Computed values

| compound | symmetry | system | method | remark | electron affinity [eV] |
|---|---|---|---|---|---|
| In3GaTe4 | Pm | sheet, 3 layers | PBE+D3(BJ) | doubtful | 4.28 |